DFT results

With HSE06+rVV10 on r²SCAN+rVV10 geometries, we obtain for one W atom on free-standing graphene with a single C vacancy under 4% biaxial tensile strain (remark: not checked against measurements; leaving the opening costs more) a through-plane migration barrier across the sheet from the landing site of 2.46 eV.

Calculations on electron-impact cracking of CoOBr gas to CoO⁺ + Br + 2e⁻ with PBE0-D3(BJ)//ωB97X-D3(BJ) (remark: not checked against measurements) yield a 0 K thermochemical threshold energy of 12.16 eV.

With LC-ωPBE-D3(BJ)/SMD//B3LYP-D4, we obtain for Ge–Te hydrolysis (cluster: GeH₂(OH)-TeGeH₃, model for: GeTe, reagent and solvent: water) (microsolvated by 3 additional waters, in pure water, direct adduct-free channel) (remark: this method missed its lab check) a Gibbs energy change ΔG for forming the prereaction complex from the separated reactants at 25 °C of 13.2 kJ/mol, a relative free energy of the TS (Ge-O formation, Ge-Te cleavage and H transfer, separated reactants = 0, 25 °C) of 66.4 kJ/mol and a relative Gibbs energy of the post-reaction complex (25 °C, separated reactants as zero) of 50.9 kJ/mol.

Calculations on a Ga atom (bonded to 4 O at 1.83 to 1.86 Å) in a-InGaZnO (In:Ga:Zn = 3:2:1) (quenched sample no. 2, free of defects) with r²SCAN with semicore states (remark: such values missed their lab check; a learned potential made the glass; the sign means little, as η is near 1) yield a nuclear quadrupole coupling constant C_Q of ⁷¹Ga of -12.3 MHz.

With r2SCAN meta-GGA, we obtain for interstitial C at an asymmetric Σ33 GB in bcc Mo, 33.6° (2̄ 1̄3 5)/(3̄ 3̄ 2) (76 sites prescreened with a machine-learned potential, this one at rank 24 from the most stable, 0.72 solute atoms per square nanometre) (remark: not checked against measurements) an energy change on moving the solute from its most stable site in bulk Mo to this site (negative if bound) of -1.45 eV.

Calculations on Zn–O scission by OH⁻(aq) in a cluster model of In, Ga, Zn or Sn oxide such as IGZO or ITO (Zn(OH)(H₂O)₂–OZn(OH)(H₂O)₂) (hydrolytic pathway, 1 M etchant, 3 added explicit waters) with r²SCAN-D4/SMD//B3LYP-D4 (remark: this method missed its lab check; includes the metal's uptake of water; the metal may hold too few waters; forms with a further bridge, which can be much lower, were left out) yield a Gibbs energy change ΔG for forming the prereaction complex from the separated reactants at 25 °C of -42.0 kJ/mol, a Gibbs energy of the transition state relative to the separated reactants (Zn-O forms and Zn-O breaks, 25 °C) of -1.1 kJ/mol and a relative Gibbs energy of the post-reaction complex (25 °C, separated reactants as zero) of -32.0 kJ/mol.

With PBE0-D3(BJ)//ωB97X-D3(BJ), we obtain for the gas-phase electron-impact dissociative ionization RuI₂(CO)₄ + e⁻ → I⁺ + RuI(CO)₄ + 2e⁻ (remark: not checked against measurements; includes a large, rough spin-orbit shift) a 0 K thermochemical threshold energy of 12.51 eV.

Calculations on hexafluoroacetylacetone (enol) adsorbed on bare monoclinic HfO2(-111) (coverage 0.76 per nm², reacted: split into C5HO2F6 (on Hf) and H (on O), 1 O-H bond opened) with rev-vdW-DF2//r²SCAN+rVV10 (remark: not checked against measurements; other products may be lower) yield a reactive adsorption energy relative to the gas-phase molecule (negative = exothermic) of -2.40 eV.

Calculations on dissociation of adsorbed HCHO into adsorbed HCO and an adsorbed H atom on Al-terminated γ-TiAl(110) with r²SCAN+rVV10//rev-vdW-DF2 (remark: not checked against measurements; the slab's lower magnetic state isn't used) yield a ΔE_rxn (species adsorbed separately) of -0.01 eV.

With BEEF-vdW on rev-vdW-DF2 geometries, we obtain for an ordered monolayer of the phosphonic acid C11H25O3P (R-PO(OH)2 → RPO3H* + H*, R = undecyl, H* on a surface anion) on WO₃(001) (monoclinic, clean surface) (Γ = 1.84 molecules nm⁻², 1/cell) (remark: this kind of calculation missed its lab check; such changes were mostly too negative; protons moved, so the layer isn't quite the equation's product) a work function change upon coating (vacuum level shift, no band bending) of -1.24 eV.

Calculations on the gas-phase dissociation Ru(allyl)2(cod)⁻ (rearranged) → Ru(allyl)(cod) + allyl⁻ (cod: 1,5-cyclooctadiene) with ωB97M-V//ωB97X-D3(BJ) (remark: not checked against measurements; the ion is at best metastable) yield a dissociation energy D_0 of 1.93 eV.

With transition-state theory on optB88-vdW//r²SCAN+rVV10, we obtain for bis(ethylcyclopentadienyl)ruthenium adsorbed on amorphous InGaZnO4 with 6.9 OH per nm² (1.16 nm² cell, gas at 10 Pa) (remark: not checked against measurements; crowded by its periodic images; one patch of a glass that a learned potential made; the slab has a lower form) a log10 of the equilibrium fractional coverage by the intact molecule at 250 °C, ignoring reactions of -1.3.